- orthorhombic Cu21Si2Ge [Immm]: GFN1-xTB (tight binding) (remark: doubtful: it includes the strain energy of another functional's geometry) enthalpy of mixing ΔH_mix from the Fm-3m end members Cu7Si and Cu7Ge -9.735 meV atom⁻¹
- orthorhombic Cu21SiGe2 [Immm]: WC (remark: doubtful: it includes the strain energy of another functional's geometry) enthalpy of mixing ΔH_mix from the Fm-3m end members Cu7Si and Cu7Ge -0.364 meV atom⁻¹